Computed values

Formula  Space group  Theory  Remark  net magnetic moment μ [μB/atom]
ZnAlN  R3m  r2SCAN  -  0.00
Ho₈Ir₂₄B₅  R-3m  r2SCAN  4f moments left out  0.00
NaCu₃Mg₂Ru₂O₁₂  Pn-3  r2SCAN+U  -  0.00
Cd₄MnFe₄Al₆S₂₀  R-3m  r2SCAN  the magnetic order is undecided  0.14
Sn2VO4F  P2/m  r2SCAN+rVV10  the magnetic order is undecided  0.25
Cu₈Al₄CrGeO₁₄  Cm  r2SCAN  -  0.00
FeIn₂Al₂O₆N  P6₃mc  r2SCAN+U  -  0.00
KAgFe2S4  Pc  r2SCAN  -  0.00
Zn₃Si₅P₆  R3  LAK  -  0.00
BaMg₃O₄  P2₁/m  r2SCAN  -  0.00
La₃AgO₅  I4₁32  r2SCAN  -  0.00
Al2ZrS5  Cm  r2SCAN+rVV10  -  0.00
MgTi₂O₄  R3m  r2SCAN  -  0.00
Ga3O4  Pnnm  r2SCAN  -  0.00
AgGeSb₂  Cc  r2SCAN+rVV10  -  0.00
Co₂PdAuGe₂  Amm2  r2SCAN  -  0.00
CoFeVO5  Pnma  r2SCAN  -  0.00
Cu₁₃Ta₄Ni₂WS₂₀  P-42m  r2SCAN+rVV10  the magnetic order is undecided  0.03
SmScS₂  R-3m  r2SCAN  4f moments left out  0.00
IrMoO₅  I4/mmm  r2SCAN+rVV10  -  0.00
Cd₄Fe₆Te₁₃  I-43m  r2SCAN  -  0.00
HfMoRu  Cmcm  r2SCAN  -  0.00
Cr₂Nb₁₃O₁₅  C2/m  r2SCAN  the magnetic order is undecided  0.00
TlSe-type TlInS₂  -  r2SCAN  -  0.00
Ti₃FeN  Pm-3m  PBEsol  -  0.37
Ge₅OSe₄  P2₁/c  r2SCAN  -  0.00
NaBrO₃  R3c  r2SCAN  -  0.00
MgPdInSb3  R3m  r2SCAN+rVV10  -  0.00
TiMn₂Rh  Fm-3m  r2SCAN  -  1.47
Sn₃VO₅  P2₁/c  r2SCAN+U+rVV10  -  0.00
Cr5Co7Ga4  P-43m  r2SCAN  -  0.58
Co₂Al₂Si  P-4c2  r2SCAN  -  0.00